Within DFT-LDA, MgBe4CdTe6 in P3 (remark: doubtful: it includes the strain energy of another functional's geometry) is found to have a ΔH_mix relative to Be5CdTe6 (P31m) and Mg5CdTe6 (P31m) of 41.53 meV/atom.